Computed values

formula & symmetry & system & method & remark & result \\
\hline
aqueous conversion of [Cu(C9H6NO)(H2O)] (distorted T-shaped, singlet, ligand bound by 1 phenolic O and 1 ring N) to [Cu(C9H7NO)(OH)] (T-shaped, singlet, ligand bound by 1 phenolic OH and 1 ring N, protonated at coordinated phenolic O) & - & balanced by liquid water; ligand, in any protonation state: 8-hydroxyquinolinate & PBE0-D3(BJ)/SMD//B3LYP-D4 with no outer waters & not checked against measurements & ΔG° at 25 °C 13.9 kJ/mol \\
amorphous SiO₂ with a surface OH concentration of 4.1 × 10¹⁴ cm⁻² & - & etch step (*O)2Si(OH)2 + HF(g) + NH3(g) → (*O)SiF(OH)2 + *OH + NH3(g) (HF breaking the Si-O back bond, with NH3 as the proton's relay), Si site, starting Si-O bonds (Å): 1.60, 1.63, 1.64, 1.64, cell 1.45 nm² & r²SCAN+rVV10 & one patch of a glass that a learned potential made; one site of one small amorphous model; the surface is metastable, as it has a lower form & length of the newly formed Si-F bond in the product 1.60 Å; length of the newly formed O-H bond in the product 0.96 Å \\
reaction W((CH3)3CN)2(N(CH3)2)2(g) + 5 chd(g) → W(s) + 5 cyclo[CH2CH2CH2CH2CHCH](g) + 2 CH3C(CH2)CH3(g) + 4 HCN(g) & - & chd: 1,3-cyclohexadiene & optB88-vdW//rev-vdW-DF2 & this method missed its lab check, putting depositions too far uphill & ΔE_rxn (electronic) 2.79 eV; reaction free energy at 200 °C with each gas at 1 bar -1.09 eV; reaction free energy at 300 °C with each gas at 1 bar -1.83 eV; reaction free energy at 400 °C with each gas at 1 bar -2.56 eV \\
β-Si3N4 & P63/m & B on Si's site next to C on N's site, on the N site with 3 Si neighbours at a mean 1.73 Å, net spin 0 μB at charge 0 and 1 μB at charge -1 & HSE06 & from an extrapolated curve; such barriers missed their lab check, and real ones can be far lower & classical barrier to electron trapping by the defect in charge state 0, from configuration-coordinate curves 0.04 eV \\
polar orthorhombic ZrO₂ (space group Pca2_1) with 6.25% of the cations replaced by Ba and 12.5% by Ta & - & fully relaxed Zr₂₆Ta₄Ba₂O₆₄ supercell, one special quasi-random structure & PBEsol & - & mean static relative permittivity at constant strain 28.8; εaa(0) at fixed strain, a being the long axis 25.3; static dielectric constant along b at fixed strain 32.2; static dielectric tensor component ε33 at fixed strain, with 3 along the polar axis c 29.0 \\
clean Al(111) & - & reaction Cl* + H* → HCl (ligand's removal by adsorbed hydrogen; following HCl → Cl* + H*), 1.10 nm² supercell & r²SCAN+rVV10 & not checked against measurements & ΔE_rxn (separated products) 1.16 eV; ΔE_rxn (adsorbed products, before desorption) 0.99 eV; product desorption energy 0.17 eV \\
CH₂CCH(CH₂)O* → CH₂CH(O)CCH* + H* on Ir(100) & - & - & rev-vdW-DF2 & not checked against measurements & ΔEr (each adsorbed species calculated separately) -0.34 eV \\
CH₃CHI/Mo(110) with 1.7 preadsorbed C6H5C2H5 per nm² & - & 1.75 nm² cell, PhEt: ethylbenzene & optB88-vdW//rev-vdW-DF2 & the same calculation in rev-vdW-DF2 missed its lab check on clean surfaces; an adsorbed state may be short-lived; the search may have missed a lower arrangement of the layer & formation energy referenced to gas-phase CH₄, HI and H₂ 2.33 eV \\
zircon (ZrSiO₄) & - & N_O, charge +3, spin 1, about C1 symmetry, nucleus: O with 1 Si at 1.63 Å and 2 Zr at 2.12 to 2.35 Å, 2.7 Å from the atom with the most spin & HSE06 & this charge is never the stable one; a lower, rearranged state exists & ¹⁷O A_iso -4.43 MHz; ¹⁷O dipolar hyperfine coupling T (A∥ = a_iso + 2T) -2.26 MHz; ¹⁷O quadrupole coupling constant -2.97 MHz; electric field gradient asymmetry parameter 0.83; N↑ − N↓ in the atom's Voronoi cell 0.024 electrons; integrated s spin density inside the atomic PAW sphere 0.001 electrons \\
bare bixbyite Y2O3(111) & - & reaction Y* + 3 CF3COOH(g) → Y vacancy holding 3 H + Y(CF3COO)3(g) at a top Y atom (originally bonded to 5 O), 1.94 nm² cell & HSE06-D3(BJ)//r²SCAN+rVV10 & r2SCAN+rVV10 missed its lab check on which materials etch & net reaction energy per atom removed -0.80 eV \\
Ga-Zn-O in the amorphous phase (Ga:Zn at. ratio 1:1) & - & Ga atom (bonded to 4 O at 1.83 to 1.92 Å) (the lower in coupling of 2 such), defect-free quenched configuration #5 & HSE06 on r²SCAN geometries & such values missed their lab check; a learned potential made the glass & ⁷¹Ga NMR quadrupolar coupling parameter C_Q 13.3 MHz \\
the reaction Al(acac)I2* → AlI2* + acac* on Al-terminated Ni2Al3(10-11) & - & acac: acetylacetonate & harmonic transition-state theory on rev-vdW-DF2 & this method missed its lab check on barriers; DFT didn't follow the whole path & log10(k1/s⁻¹), forward step, T = 200 °C 6.3; log10(k1/s⁻¹), forward step, T = 300 °C 7.6; log10(k1/s⁻¹), forward step, T = 400 °C 8.4; log10 of the reverse rate constant in s⁻¹ at 300 °C, per site at unit coverages 7.6; reactive sticking coefficient at 300 °C (log10) 0.0 \\